Calculated properties

DFT (r2SCAN) gives Hf at the Σ13 (510)[001] symmetric tilt grain boundary in bcc Mo (solute concentration at the boundary of 1 atom/0.76 nm²) (remark: only its sign was checked against measurements) a Rice-Wang change in work of separation per solute atom, solute at its most stable site on either fracture surface (negative if embrittling) of 0.19 eV and a ΔW_sep per unit area with the solute on its preferred fracture surface, at the most stable site of 0.04 J/m².
DFT (PBEsol) gives Bi at the Σ7 (321)[-111] symmetric tilt grain boundary in fcc Cu (one solute atom per 0.96 nm²) (remark: only its sign in r2SCAN was checked against measurements) a Rice-Wang change in work of separation per solute atom, solute left in its as-cleaved position (negative if embrittling) of -1.26 eV.